Ti5Au in C2/m by r²SCAN → average Ti-site bond length (14 nearest neighbors) 2.993 Å